First-principles data

* Ga4Al3N2As5 in Imm2: LAK (remark: doubtful: it includes the strain energy of another functional's geometry) formation energy per atom -0.36 eV per atom